HSE06 ΔSCF on r²SCAN+rVV10 geometries run on amorphous SiO₂ surface at a coverage of 4.1 OH per nm², C atom (in a molecule with no bond to the surface; bonded to 3 H and N; one of 2 alike) of intact adsorbed HNMe2, coverage 0.69 per nm² (remark: not checked against measurements; one small patch, and a learned potential made the glass; the surface is metastable, as it has a lower form; at best metastable, as a reacted form is lower) finished: core-level C 1s binding-energy shift (relative to C bonded to 3 H and N in gaseous HNMe2) = 0.06 eV
RPBE ΔSCF on r²SCAN+rVV10 geometries run on bare (010) surface of NiSi (space group Pnma, b < a and b < c), C atom (bonded to H, N and C, and to Si of the surface) of intact adsorbed pyridine, coverage 0.89 per nm² (remark: not checked against measurements; the thin slab distorts; the surface is metastable, as it has a lower form) finished: core-level C 1s binding-energy shift (relative to C bonded to H, N and C in gaseous pyridine, after adding the adsorbate-free surface's work function) = -1.46 eV
HSE06 ΔSCF on r²SCAN+rVV10 geometries run on amorphous Al₂O₃ surface with F at an areal density of 7.2 atoms/nm², C atom (bonded to 3 H and Ga; one of 2 alike) of intact adsorbed GaMe3, coverage 0.90 per nm² (remark: not checked against measurements; one small patch, and a learned potential made the glass; the surface is metastable, as it has a lower form; at best metastable, as a reacted form is lower; a bond of the surface opens) finished: core-level C 1s binding-energy shift (relative to C bonded to 3 H and Ga in gaseous GaMe3) = 0.38 eV
PBEsol ΔSCF on r²SCAN+rVV10 geometries run on clean (110) surface of RuAl, C atom (in C8H12Pt; bonded to 3 C) of reacted Pt(MeCp)Me3 (split into C8H12Pt (on Al and Ru), CH3 (on Al and Ru) and H (on Ru)), coverage 1.00 per nm² (remark: not checked against measurements; other products may be lower) finished: core-level C 1s binding-energy shift (relative to C bonded to 3 C and Pt in gaseous Pt(MeCp)Me3, after adding the adsorbate-free surface's work function) = -1.84 eV
r²SCAN ΔSCF on r²SCAN+rVV10 geometries run on bare cubic TaN(100), distorted, C atom (in C3H5O2; bonded to 2 H and 2 C) of reacted EtCOOH (split into C3H5O2 (on Ta) and H (on Ta)), coverage 0.65 per nm² (remark: not checked against measurements; the thin slab distorts; the surface is metastable, as it has a lower form; the slab is probably too thin, so it may be 0.4 eV off; other products may be lower; the hole is probably overscreened in this small cell) finished: core-level C 1s binding-energy shift (relative to C bonded to 2 H and 2 C in gaseous EtCOOH, after adding the adsorbate-free surface's work function) = -1.76 eV, final-state (screening) part of the C 1s shift (relative to C bonded to 2 H and 2 C in gaseous EtCOOH, after adding the adsorbate-free surface's work function) = -1.73 eV
r²SCAN ΔSCF on r²SCAN+rVV10 geometries run on adsorbate-free Cu (111) facet, C atom (bonded to 2 H, C and S) of intact adsorbed BuSH, coverage 1.14 per nm² (remark: not checked against measurements) finished: core-level C 1s binding-energy shift (relative to C bonded to 2 H, C and S in gaseous BuSH, after adding the adsorbate-free surface's work function) = -1.07 eV, initial-state part of the C 1s shift (relative to C bonded to 2 H, C and S in gaseous BuSH, after adding the adsorbate-free surface's work function) = 1.34 eV, final-state (screening) part of the C 1s shift (relative to C bonded to 2 H, C and S in gaseous BuSH, after adding the adsorbate-free surface's work function) = -2.41 eV
RPBE ΔSCF on r²SCAN+rVV10 geometries run on CoSi₂(111) without adsorbates, its outer trilayer consisting of one Co plane between two Si planes, C atom (in C4CoO4; bonded to O and Co, and to Co of the surface) of reacted Co2(CO)8 (split into 2 × C4CoO4 (on Co and Si)), coverage 0.91 per nm² (remark: not checked against measurements; other products may be lower) finished: core-level C 1s binding-energy shift (relative to C bonded to O and Co in gaseous Co2(CO)8, after adding the adsorbate-free surface's work function) = -2.52 eV
RPBE ΔSCF on r²SCAN+rVV10 geometries run on adsorbate-free Rh (111) facet, C atom (in C4H4S; bonded to H, C and S, and to Rh of the surface) of reacted thiophene (rearranged), coverage 1.01 per nm² (remark: not checked against measurements; other products may be lower) finished: core-level C 1s binding-energy shift (relative to C bonded to H, C and S in gaseous thiophene, after adding the adsorbate-free surface's work function) = -1.54 eV
PBEsol ΔSCF on r²SCAN+rVV10 geometries run on adsorbate-free Ir (111) facet, C atom (bonded to H and 2 C, and to Ir of the surface; one of 5 alike) of intact adsorbed aniline, coverage 0.98 per nm² (remark: not checked against measurements) finished: core-level C 1s binding-energy shift (relative to C bonded to H and 2 C in gaseous aniline, 1.39 and 1.39 Å from its heavy neighbours, after adding the adsorbate-free surface's work function) = 0.01 eV
r²SCAN ΔSCF on r²SCAN+rVV10 geometries run on clean monoclinic HfO₂(-111) surface, C atom (bonded to 3 H and Si; one of 6 alike) of intact adsorbed SiMe3(NHSiMe3), coverage 0.76 per nm² (remark: not checked against measurements; at best metastable, as a reacted form is lower) finished: core-level C 1s binding-energy shift (relative to C bonded to 3 H and Si in gaseous SiMe3(NHSiMe3)) = 0.26 eV, initial-state part of the C 1s shift (relative to C bonded to 3 H and Si in gaseous SiMe3(NHSiMe3)) = 1.15 eV, final-state (screening) part of the C 1s shift (relative to C bonded to 3 H and Si in gaseous SiMe3(NHSiMe3)) = -0.89 eV
r²SCAN ΔSCF on r²SCAN+rVV10 geometries run on bare, unpassivated (101) surface of the anatase polymorph of TiO₂, C atom (bonded to 3 H and O) of intact adsorbed MeOH, coverage 0.86 per nm² (remark: not checked against measurements) finished: core-level C 1s binding-energy shift (relative to C bonded to 3 H and O in gaseous MeOH) = -0.18 eV, initial-state part of the C 1s shift (relative to C bonded to 3 H and O in gaseous MeOH) = 1.22 eV, final-state (screening) part of the C 1s shift (relative to C bonded to 3 H and O in gaseous MeOH) = -1.40 eV
PBEsol ΔSCF on r²SCAN+rVV10 geometries run on 0.25 ML O(hcp)/Ru(0001)-(2×2), C atom (bonded to O and S, and to 3 Ru of the surface) of intact adsorbed COS, coverage 0.99 per nm² (remark: not checked against measurements; partly dissociated, with a bond stretched by over 18%; at best metastable, as a reacted form is lower) finished: core-level C 1s binding-energy shift (relative to C bonded to O and S in gaseous COS, after adding the adsorbate-free surface's work function) = -4.24 eV
r²SCAN ΔSCF on r²SCAN+rVV10 geometries run on O(2×1)/Mo(110) with threefold-hollow adsorption at θ_O = 0.5, C atom (bonded to H, N and C; one of 2 alike) of intact adsorbed pyridine, coverage 0.89 per nm² (remark: not checked against measurements) finished: core-level C 1s binding-energy shift (relative to C bonded to H, N and C in gaseous pyridine, after adding the adsorbate-free surface's work function) = -1.11 eV, initial-state part of the C 1s shift (relative to C bonded to H, N and C in gaseous pyridine, after adding the adsorbate-free surface's work function) = 2.05 eV, final-state (screening) part of the C 1s shift (relative to C bonded to H, N and C in gaseous pyridine, after adding the adsorbate-free surface's work function) = -3.16 eV
r²SCAN ΔSCF on r²SCAN+rVV10 geometries run on Si0.5Ge0.5(100)-(2×1), with one H on each dimer atom, C atom (in C2H6N; bonded to 3 H and N; one of 2 alike) of reacted Sn(NMe2)4 (split into C6H18N3Sn (on Ge) and C2H6N (on Si)), coverage 0.82 per nm² (remark: not checked against measurements; one random arrangement of the alloy; other products may be lower) finished: core-level C 1s binding-energy shift (relative to C bonded to 3 H and N in gaseous Sn(NMe2)4) = -1.17 eV, initial-state part of the C 1s shift (relative to C bonded to 3 H and N in gaseous Sn(NMe2)4) = 0.42 eV, final-state (screening) part of the C 1s shift (relative to C bonded to 3 H and N in gaseous Sn(NMe2)4) = -1.59 eV
PBEsol ΔSCF on r²SCAN geometries run on 4H-SiC [P63mc], B on Si's site next to interstitial F, 4H polytype, charge 0, on the Si site with 4 C at 1.89 to 1.90 Å, atom: C with 1 F at 1.49 Å and 3 Si at 1.86 to 1.89 Å, 1.5 Å from the defect (remark: such values missed their lab check) finished: core-level C 1s binding-energy shift (relative to the same site in the perfect crystal) = 1.92 eV, core-level C 1s binding-energy shift (relative to the mean over C's sites in the perfect crystal) = 1.89 eV
r²SCAN ΔSCF on r²SCAN+rVV10 geometries run on bare monoclinic ZrO2(-111), C atom (bonded to 3 H and N; one of 4 alike) of intact adsorbed SiMe2(NMe2)2, coverage 0.75 per nm² (remark: not checked against measurements) finished: core-level C 1s binding-energy shift (relative to C bonded to 3 H and N in gaseous SiMe2(NMe2)2) = -0.08 eV, initial-state part of the C 1s shift (relative to C bonded to 3 H and N in gaseous SiMe2(NMe2)2) = 1.08 eV, final-state (screening) part of the C 1s shift (relative to C bonded to 3 H and N in gaseous SiMe2(NMe2)2) = -1.16 eV
PBEsol ΔSCF on r²SCAN+rVV10 geometries run on hydroxyl-terminated wurtzite ZnO(0001) with bridging OH at a surface density of 5.6 nm⁻², C atom (in C2H6Ga; bonded to 3 H and Ga; one of 2 alike) of reacted GaMe3 (split into C2H6Ga (on O) and CH3 (on Zn)), coverage 0.92 per nm² (remark: not checked against measurements; the slab has an unscreened polarization field; other products may be lower) finished: core-level C 1s binding-energy shift (relative to C bonded to 3 H and Ga in gaseous GaMe3) = -2.30 eV
r²SCAN ΔSCF on r²SCAN+rVV10 geometries run on Si(100)-(2×1), with one Cl on each dimer atom, C atom (in C3H6O2; bonded to 2 H and 2 C) of reacted EtCOOH (inserted into a surface Si-Si bond), coverage 0.85 per nm² (remark: not checked against measurements; other products may be lower) finished: core-level C 1s binding-energy shift (relative to C bonded to 2 H and 2 C in gaseous EtCOOH) = -1.24 eV, initial-state part of the C 1s shift (relative to C bonded to 2 H and 2 C in gaseous EtCOOH) = 0.56 eV, final-state (screening) part of the C 1s shift (relative to C bonded to 2 H and 2 C in gaseous EtCOOH) = -1.80 eV
r²SCAN ΔSCF on r²SCAN+rVV10 geometries run on hydroxylated cubic bixbyite Y₂O₃(111) (3.1 bridging OH/nm²), C atom (in C6H6N; bonded to H and 2 C, and to Y of the surface; one of 2 alike) of the adsorbed product of the step OH* + aniline → NHPh* + H2O, coverage 0.52 per nm² (remark: not checked against measurements; the product may have lower forms) finished: core-level C 1s binding-energy shift (relative to C bonded to H and 2 C in gaseous aniline, 1.39 and 1.40 Å from its heavy neighbours) = -1.53 eV, initial-state part of the C 1s shift (relative to C bonded to H and 2 C in gaseous aniline, 1.39 and 1.40 Å from its heavy neighbours) = -0.26 eV, final-state (screening) part of the C 1s shift (relative to C bonded to H and 2 C in gaseous aniline, 1.39 and 1.40 Å from its heavy neighbours) = -1.27 eV
r²SCAN ΔSCF on r²SCAN+rVV10 geometries run on clean (110) surface of NiAl, C atom (in a molecule with no bond to the surface; bonded to H, 2 C and Ru; one of 8 alike) of intact adsorbed Ru(EtCp)2, coverage 1.08 per nm² (remark: not checked against measurements; the hole is probably overscreened in this small cell) finished: core-level C 1s binding-energy shift (relative to C bonded to H, 2 C and Ru in gaseous Ru(EtCp)2, 1.43, 1.43 and 2.18 Å from its heavy neighbours, after adding the adsorbate-free surface's work function) = -0.83 eV, final-state (screening) part of the C 1s shift (relative to C bonded to H, 2 C and Ru in gaseous Ru(EtCp)2, 1.43, 1.43 and 2.18 Å from its heavy neighbours, after adding the adsorbate-free surface's work function) = -1.37 eV
r²SCAN ΔSCF on r²SCAN+rVV10 geometries run on bare amorphous InGaZnO4, C atom (bonded to 2 H and C, and to Zn of the surface) of intact adsorbed GaEt3, coverage 0.86 per nm² (remark: not checked against measurements; one small patch, and a learned potential made the glass; partly dissociated, with a bond stretched by over 18%; at best metastable, as a reacted form is lower) finished: core-level C 1s binding-energy shift (relative to C bonded to 2 H, C and Ga in gaseous GaEt3) = 0.50 eV, initial-state part of the C 1s shift (relative to C bonded to 2 H, C and Ga in gaseous GaEt3) = 1.85 eV, final-state (screening) part of the C 1s shift (relative to C bonded to 2 H, C and Ga in gaseous GaEt3) = -1.35 eV
PBEsol ΔSCF on r²SCAN+rVV10 geometries run on β-Si₃N₄ (0001) with surface densities of 6.0 nm⁻² for NH₂ and 6.0 nm⁻² for NH, C atom (in C9H21O3Ti; bonded to 3 H and C; one of 6 alike) of the adsorbed product of the step N-H* + Ti(OiPr)4 → N-Ti(OiPr)3* + iPrOH, coverage 0.67 per nm² (remark: not checked against measurements; the product may have lower forms) finished: core-level C 1s binding-energy shift (relative to C bonded to 3 H and C in gaseous Ti(OiPr)4) = -1.07 eV